First-principles data

| formula | case | theory | remark | TS energy shift, covered minus clean surface, gas-referenced [eV] |
|---|---|---|---|---|
| the reaction CH2* → CH* + H* on Ir(111) precovered with 5.8 I per nm² | 1.03 nm² cell | optB88-vdW//rev-vdW-DF2 | the same calculation in rev-vdW-DF2 missed its lab check on clean surfaces' barriers; the saddle is mainly another motion than the bond's breaking; the clean surface's value is doubtful | 0.45 |
| reaction Al(N(CH3)3)* → Al* + N(CH3)3* on Rh(111) precovered with 11.9 AlF per nm² | 1.01 nm² of surface per periodic cell | r2SCAN+rVV10//rev-vdW-DF2 | the same calculation in rev-vdW-DF2 missed its lab check on clean surfaces' barriers; the layer rearranges into a higher form than its reference, and a lower one may exist; the search may have missed a lower arrangement of the layer; only an estimate, as no saddle converged; the slab's lower magnetic state isn't used; it binds differently on the clean surface | 2.56 |
| the reaction HCOOH* → HCOO* + H* on Mo(110) precovered with 2.3 (Cp) per nm² | 1.75 nm² cell | r2SCAN+rVV10//rev-vdW-DF2 | the same calculation in rev-vdW-DF2 missed its lab check on clean surfaces' barriers; the clean surface's cell may differ in width | -0.11 |
| CH2CHCH2* dissociation to CH2CHCH* + H* over Si-precovered, Si-terminated CoSi2(111) (16.1 adatoms/nm²) | 1.12 nm² of surface per periodic cell | optB88-vdW//rev-vdW-DF2 | the same calculation in rev-vdW-DF2 missed its lab check on clean surfaces' barriers; the clean surface was searched harder than the layer | 0.11 |
| reaction RuCp2* → Ru(Cp)* + (Cp)* on Ru(0001) precovered with 7.5 H per nm² | 1.59 nm² of surface per periodic cell | rev-vdW-DF2 | this method missed its lab check on clean surfaces' barriers; DFT didn't follow the whole path; the clean surface's value is doubtful | 0.33 |
| reaction Ni(iPr-amd)2* → Ni(CH3CH(CH3)NC(CH3)NC(CH3)CH3)(iPr-amd)* + H* on Al/Ni-terminated NiAl(110) precovered with 2.4 CH3 per nm² | 1.64 nm² cell, iPr-amd: N,N'-diisopropylacetamidinate | optB88-vdW//rev-vdW-DF2 | the same calculation in rev-vdW-DF2 missed its lab check on clean surfaces' barriers; the surface itself rearranges; the clean surface was searched harder than the layer | -0.30 |
| the reaction Cu(acac)2* → Cu(acac)* + acac* on Al-terminated θ-CuAl2(001) precovered with 5.5 CH3 per nm² | 1.83 nm² cell, acac: acetylacetonate | r2SCAN+rVV10//rev-vdW-DF2 | the same calculation in rev-vdW-DF2 missed its lab check on clean surfaces' barriers; the saddle has no imaginary mode on a rigid slab; the surface itself rearranges; the layer rearranges into a higher form than its reference, and a lower one may exist; the clean surface's value is doubtful; it binds differently on the clean surface | 0.95 |
| bond scission in Si3H8* yielding SiH3SiHSiH3* + H* on TiSi2(111) (Strukturbericht C54, Si-terminated, 8.8 preadsorbed Si* per nm²) | 1.36 nm² of surface per periodic cell | rev-vdW-DF2 | this method missed its lab check on clean surfaces' barriers; the clean surface was searched harder than the layer; it binds differently on the clean surface; the clean surface's value is doubtful | 1.02 |
| the reaction SiH4* → SiH3* + H* on Ni/Si-terminated NiSi(111) precovered with 1.3 (Cp) per nm² | 1.54 nm² cell | rev-vdW-DF2 | this method missed its lab check on clean surfaces' barriers; the barrier may be too low, as DFT didn't follow the whole path; the clean surface's cell may differ in width; the clean surface's value is doubtful; it binds differently on the clean surface | -0.09 |
| reaction SiCl* → Cl* + Si* on Si-terminated tetragonal MoSi2(112) precovered with 4.8 Si per nm² | 1.24 nm² of surface per periodic cell | RPBE//rev-vdW-DF2 | the barrier may be far too high, as the path may not begin at the reactant's lowest pose; the surface itself rearranges; a lower path, on which other bonds change too, may exist; the clean surface's value is doubtful | 0.44 |